Nb-Fe-Ni compound Nb4FeNi (space group P4/mcc)
functional: DFT-r2SCAN
Curie temp.: 337 K
spin-wave bandwidth: 438 meV
spin-wave exchange stiffness D: 1040 meV Å²
A_ex: 4.2 pJ/m

lithium iron zirconium oxide Li4FeZrO6 (space group C2)
functional: r2SCAN+U shifted to the HSE06 gap
direct optical absorption coefficient α at λ = 589 nm: 9.4 per μm

yttrium nickel antimonide YNiSb (space group F-43m), structure from r2SCAN relaxation
functional: G0W0 from PBE
calculated smallest direct gap: 1.28 eV

BaAg2GeSeS3 (space group P1)
functional: r2SCAN+rVV10
RMS atomic displacement (S, a axis, 298 K): 0.110 Å
rms displacement of S along the b axis at 298 K: 0.115 Å
u_rms,∥c(S, 298 K): 0.113 Å